DFT results

[r2SCAN+rVV10] CsTlSnCl6(111) surface (F-43m, no. 216), against: GaAs: ionization potential (same functional as the slab calculation) = 7.35 eV, electron affinity calculated with the slab's functional = 4.40 eV
[r2SCAN+rVV10] YBiO2Cl2(001) surface (Imma, no. 74): ionization potential (same functional as the slab calculation) = 7.53 eV, electron affinity calculated with the slab's functional = 3.28 eV
[r2SCAN+rVV10] Ba2ZnN2(101) surface (I4/mmm, no. 139): ionization potential (same functional as the slab calculation) = 1.71 eV, electron affinity calculated with the slab's functional = 1.04 eV
[r2SCAN+rVV10] GaAlPSe(0001) surface (R3m, no. 160): ionization potential (same functional as the slab calculation) = 4.74 eV, electron affinity calculated with the slab's functional = 3.23 eV